Calculated properties

KGdC₂O₆ [C2/c, no. 15]
functional: PBE+U
largest spin moment on one atom: 6.840 μB

GaAlAsSb [R3m, no. 160], at 2 GPa
functional: PET-MAD-S 1.6 (machine-learned potential)
volume: 25.0 Å³ per atom